LDA gives polar orthorhombic (Pca21) Hf0.5Zr0.5O2 with Ba on 3.12% of the cation sites and compensating vacancies on 1.56% of the O sites ((001) film at +3% biaxial strain, one quasi-random Zr16Hf15BaO63 cell) (remark: not checked against measurements) a mean static permittivity (at fixed strain) of 27.1, a static permittivity normal to the film (at fixed strain) of 27.5, a mean optical permittivity of 5.29, a static permittivity along the long axis a (at fixed strain) of 22.9, a static permittivity along b (at fixed strain) of 31.0 and a static permittivity along the polar axis c (at fixed strain) of 27.5. PBEsol predicts that polar orthorhombic (Pca21) HfO2 with B on 6.25% of the cation sites and compensating vacancies on 1.56% of the O sites (stress-free, one quasi-random Hf30B2O63 cell) has a mean static permittivity (at fixed strain) of 21.9, a static permittivity along the long axis a (at fixed strain) of 19.3, a static permittivity along b (at fixed strain) of 23.2 and a static permittivity along the polar axis c (at fixed strain) of 23.2. r²SCAN+rVV10 predicts that polar orthorhombic (Pca21) HfO2 with Ba on 6.25% of the cation sites and Mo on 6.25% of the cation sites (stress-free, one quasi-random Hf28Ba2Mo2O64 cell) has a mean static permittivity (at fixed strain) of 27.9, a static permittivity along the long axis a (at fixed strain) of 22.3, a static permittivity along b (at fixed strain) of 31.4 and a static permittivity along the polar axis c (at fixed strain) of 30.1. r²SCAN predicts that Ti-substituted ZrO2 (monoclinic, P21/c) with a Ti cation fraction of 6.25% (clamped to the polar phase's (001) plane at 0% biaxial strain, in its own lowest orientation, one quasi-random Zr30Ti2O64 cell) (remark: not checked against measurements) has a mean static permittivity (at fixed strain) of 21.7, a static permittivity normal to the film (at fixed strain, with its long axis along the film's normal and its twofold axis in the film's plane) of 17.7, a mean optical permittivity of 5.00, a lowest principal static permittivity (at fixed strain) of 17.2, a middle principal static permittivity (at fixed strain) of 23.8 and a highest principal static permittivity (at fixed strain) of 24.2. PBEsol predicts that Ge-doped tetragonal ZrO2 (P42/nmc, 12.5% cation substitution) with dopants sequentially filling adjacent cation planes perpendicular to the a axis of the polar phase (stress-free, Zr28Ge4O64 cell) (remark: the same calculation in r2SCAN+rVV10 missed its lab check; the tetragonal cell is distorted, and is tetragonal only on average) has a mean static permittivity (at fixed strain) of 37.8, a lowest principal static permittivity (at fixed strain) of 21.6, a middle principal static permittivity (at fixed strain) of 45.1 and a highest principal static permittivity (at fixed strain) of 46.7. LDA predicts that an anatase TiO2 supercell of 8 formula units with 2 Ti replaced by La and 1 O vacancy (lowest arrangement found, stress-free, space group P1, the ideal anatase cell's axes a ≤ b, single domain at 0 K and fixed strain) (remark: the same calculation in r2SCAN+rVV10 missed its lab check; the anatase cell is probably only metastable; the anatase cell is partly reconstructed) has a mean static permittivity of 18.4, a static permittivity along a of 23.1, a static permittivity along b of 16.7 and a static permittivity along c of 15.2. r²SCAN+rVV10 with PBEsol's Born charges and ε∞ predicts that rutile-phase TiO2 containing 2 Al in place of Ti and 1 vacant O site per 16 formula units (lowest arrangement found, (101) film strained 50% of the way to the lattice of MoO2, space group P1, the ideal rutile cell's axes, single domain at 0 K and fixed strain) (remark: this method missed its lab check; the rutile cell can't hold a distortion that may lower it; for one orientation of the dopants; the cell is polar, so this may be a frozen ferroelectric's response; undoped rutile TiO2 comes out much too soft) has a mean static permittivity of 124, a static permittivity normal to the film of 179, a static permittivity along a of 81.0, a static permittivity along b of 98.1 and a static permittivity along c of 192. r²SCAN+rVV10 gives Ce-substituted ZrO2 (monoclinic, P21/c) with a Ce cation fraction of 6.25% (stress-free, one quasi-random Zr30Ce2O64 cell) a mean static permittivity (at fixed strain) of 20.7, a lowest principal static permittivity (at fixed strain) of 17.1, a middle principal static permittivity (at fixed strain) of 21.6 and a highest principal static permittivity (at fixed strain) of 23.3. r²SCAN predicts that monoclinic (P21/c) HfO2 with Nd on 18.8% of the cation sites and compensating vacancies on 4.69% of the O sites (stress-free, one quasi-random Hf26Nd6O61 cell) has a mean static permittivity (at fixed strain) of 18.7, a lowest principal static permittivity (at fixed strain) of 16.5, a middle principal static permittivity (at fixed strain) of 18.9 and a highest principal static permittivity (at fixed strain) of 20.8. PBEsol gives rock-salt-structured MgO with Mg-site Sr substitution (8 in 16 f.u.) (one quasi-random cell, stress-free, space group P1, pseudocubic axes a ≤ b ≤ c, single domain at 0 K and fixed strain) (remark: the same calculation in r2SCAN+rVV10 missed its lab check; r2SCAN+rVV10 misses the rise in permittivity seen in real (Be,Mg)O films) a mean static permittivity of 14.8, a static permittivity along a of 14.3, a static permittivity along b of 15.9 and a static permittivity along c of 14.2. r²SCAN gives monoclinic P21/c ZrO2 with 6.25% cation-site Gd doping and 1.56% of O sites vacant for charge compensation (clamped to the polar phase's (001) plane at -3% biaxial strain, in its own lowest orientation, one quasi-random Zr30Gd2O63 cell) (remark: not checked against measurements; the monoclinic phase is strongly distorted) a mean static permittivity (at fixed strain) of 19.0, a static permittivity normal to the film (at fixed strain, with its long axis along the film's normal and its twofold axis in the film's plane) of 16.5, a mean optical permittivity of 4.79, a lowest principal static permittivity (at fixed strain) of 16.2, a middle principal static permittivity (at fixed strain) of 19.7 and a highest principal static permittivity (at fixed strain) of 21.1. r²SCAN+rVV10 with PBEsol's Born charges and ε∞ predicts that an anatase TiO2 supercell of 12 formula units with 2 Ti replaced by Bi and 1 O vacancy (lowest arrangement found, stress-free, space group P1, the ideal anatase cell's axes a ≤ b, single domain at 0 K and fixed strain) (remark: this method missed its lab check; the anatase cell is partly reconstructed) has a mean static permittivity of 27.7, a static permittivity along a of 28.6, a static permittivity along b of 29.2 and a static permittivity along c of 25.2.